Calculated properties

Tl3PS4 (Pnma, #62) was studied in r²SCAN+rVV10, where its energy of cohesion equals 3.38 eV/atom.